DFT results

Within rev-vdW-DF2, AgH4WNS4 (I-4) (remark: doubtful) is found to have a hole mass (harmonic mean over directions) of 1.504 m_e.

ordered SrHf0.5Ti0.5O3 (I4/m) was studied in HSE (remark: doubtful), where its hole mass (harmonic mean over directions) equals 1.630 m_e.

Within GGA-PBEsol, K3SbO4 (P-43n) (-1.5% equibiaxial strain in (001)) (remark: doubtful) is found to have a hole mass (harmonic mean over directions) of 5.607 m_e.

MgSbSe3 (R-3) was studied in r²SCAN+D3(BJ), where its hole mass (harmonic mean over directions) equals 0.939 m_e.

1T-SnSe2 (+1.5% (10-10) biaxial strain, out-of-plane dimension fixed) was studied in DFT-LDA, where its hole mass (harmonic mean over directions) equals 0.430 m_e.

TiSSe4O12 (P-1) was studied in LAK, where its hole mass (harmonic mean over directions) equals 1.256 m_e.

2H-BaNiO3 (P63/mmc) was studied in r²SCAN, where its hole mass (harmonic mean over directions) equals 2.061 m_e.

Within GGA-PBEsol, Cs2NaGaBr6 (Fm-3m) (lattice parameters set to Cs2NaInBr6 values) (remark: doubtful) is found to have a hole mass (harmonic mean over directions) of 1.321 m_e.

CaO (Pm-3m) (at 4 GPa) was studied in SCAN+rVV10, where its hole mass (harmonic mean over directions) equals 0.717 m_e.

beta-Al2TiO5 (Cmcm) (ε = +2% along [001], all other strain components zero) was studied in vdW-DF2, where its hole mass (harmonic mean over directions) equals 1.116 m_e.

Within r²SCAN, InS (Pnnm) (ε = +3% along [100], all other strain components zero) is found to have a hole mass (harmonic mean over directions) of 0.662 m_e, an energy relative to the unstrained cell of 1.116 meV/atom and a uniaxial stress, positive in tension of 0.529 GPa.

Within TASK, Zn2AlNS2 (Cmc21) is found to have a hole mass (harmonic mean over directions) of 0.659 m_e.

Li2BeSnSe4 (I-4) (at 1 GPa) was studied in GLLB-SC, where its hole mass (harmonic mean over directions) equals 0.641 m_e.

Ge3Cl2Br4 (P-3m1) (+3.6% (0001) biaxial strain, out-of-plane dimension fixed) was studied in rev-vdW-DF2 (remark: doubtful), where its hole mass (harmonic mean over directions) equals 1.486 m_e.

Within r²SCAN-L, AlSiO3 (P-31m) (+1.5% equibiaxial strain in (0001)) is found to have a hole mass (harmonic mean over directions) of 0.914 m_e, an energy relative to the unstrained cell of 5.679 meV/atom and a mean in-plane stress, positive in tension of 6.194 GPa.

Na2TaNbO6 (Imm2) was studied in mBEEF (remark: doubtful), where its hole mass (harmonic mean over directions) equals 1.694 m_e.

CsTaAs2O8 (C2/m) (-1% equibiaxial strain in (010)) was studied in GGA-PBEsol (remark: doubtful), where its hole mass (harmonic mean over directions) equals 4.462 m_e.

C9H8BrNS (P-1) was studied in vdW-DF-C09 (remark: doubtful), where its hole mass (harmonic mean over directions) equals 3.109 m_e.

Within GGA-PBEsol, Pb3ZnSe3Te (Pmm2) (remark: doubtful: the gap is so narrow that the bands may be inverted) is found to have a hole mass (harmonic mean over directions) of 0.493 m_e.

Within r²SCAN, Al3GaP4S12Se4 (P1) is found to have a hole mass (harmonic mean over directions) of 0.951 m_e.

Within r²SCAN, HoSb2O4Cl (P4/mmm) is found to have a hole mass (harmonic mean over directions) of 0.842 m_e and a largest spin moment on one atom of 3.886 μB.

Within r²SCAN, ordered Rb0.75K0.25InSbH (R3m) (remark: doubtful) is found to have a hole mass (harmonic mean over directions) of 0.158 m_e.

CdZrSi2O7 (C2) (ε_[100] = -1.5%, uniaxial) was studied in BEEF-vdW, where its hole mass (harmonic mean over directions) equals 2.401 m_e.

ordered W0.5Mo0.5Se0.75Te1.25 (Cm) (at 8 GPa) was studied in mTASK, where its hole mass (harmonic mean over directions) equals 0.916 m_e.